Calculated properties

Fr3CuAg2P2 [C2/m] by DSH → theoretical band gap E$_{g}$ 2.3 eV
Mg$_{2}$PN$_{3}$ [Cmce, orthorhombic] by hybrid DFT (HSE06) → theoretical lowest direct band-gap energy E$_{dir}$ 4.601 eV, median energy of optical transitions 10.19 eV
In2Al4Sb3As3 [P3m1], on the lattice of Ga2Al4Sb3As3 by DFT-PBEsol → theoretical band gap E$_{g}$ 0.0 eV
Cd$_{3}$MgZn$_{2}$Se$_{5}$Te [Cm, monoclinic] by DFT-PBEsol → hole effective mass (harmonic mean over directions) 0.216 m_0
LuFe$_{2}$CoC [P4/mmm, tetragonal] by rVV10 (remark: doubtful: the result may owe much to the strain of another method's geometry) → net magnetization 0.4 μB per atom
WCo$_{7}$ [Fm$\bar{3}$m, cubic], (001) plane strained biaxially by +2%, remaining dimensions unchanged by DFT (LDA) → density of states N(E) averaged over approximately E$_{F}$ ± 0.2 eV 1.168 states/eV per atom, spin polarization ratio near the Fermi energy -35.74 %, max. atomic spin moment m$_{s}$ 1.715 Bohr magnetons, MCA energy (positive for easy-axis anisotropy) -0.033 meV/atom, K$_{MCA}$ (> 0 for an easy axis) -0.483 MJ/m³, atomic orbital magnetic moment (most magnetic element) 0.052 Bohr magnetons
YPdAl$_{5}$ [P4/mmm, tetragonal], uniaxial strain ∥ [100]: +0.5% by DFT (r2SCAN) → volume per atom 18 A^3/atom
C$_{28}$H$_{24}$N$_{2}$O$_{4}$S$_{4}$ [P$\bar{1}$, triclinic], under 0.5 GPa by HSEsol → theoretical lowest direct band-gap energy E$_{dir}$ 1.864 eV
ZrW$_{2}$AlC$_{2}$ [P6$_{3}$/mmc, hexagonal] by PET-OMat-S (machine-learned potential) → elastic constant C$_{44}$ 151.0 GPa, Poisson's ratio from the Hill-averaged bulk and shear moduli 0.275, longitudinal sound velocity v$_{l}$ (polycrystalline) 5.877 km/s, S-wave velocity of the polycrystalline material 3.272 km/s, Debye characteristic temperature from elastic data 459.1 K
CaIrPd [Imma, orthorhombic] by DFT-PBEsol → density of states N(E) averaged over approximately E$_{F}$ ± 0.2 eV 0.574 states/eV per atom
La$_{6}$MoO$_{12}$ [R$\bar{3}$, rhombohedral] by PET-OMat-S (machine-learned potential) (remark: without LO-TO splitting) → highest phonon wavenumber at q = 0 (without LO–TO splitting) 667 cm^-1
Lu$_{9}$Al$_{3}$O$_{2}$ [P$\bar{3}$m1, trigonal] by DFT (r2SCAN) (remark: doubtful: it includes the strain energy of another functional's geometry) → formation enthalpy -1.1 eV/atom
C$_{26}$H$_{12}$F$_{6}$P$_{2}$S$_{4}$ [P$\bar{1}$, triclinic] by TASK → theoretical lowest direct band-gap energy E$_{dir}$ 1.503 eV
AsOF [Pnma, orthorhombic] by DFT (LDA) (remark: doubtful: it includes the strain energy of another functional's geometry) → energy relative to the P21 phase 2.32 meV/atom
YAu2Al [Fm-3m] by TM → density of states N(E) averaged over approximately E$_{F}$ ± 0.2 eV 0.416 states/eV per atom
SnGe$_{5}$N$_{8}$ [F$\bar{4}$3m, cubic] by DFT (r2SCAN) → volume per atom 10 A^3/atom